Formula  Symmetry  Method  Conduction-band effective mass [mₑ]
AlCsSe2  C2/c, No. 15  r2SCAN+rVV10  0.29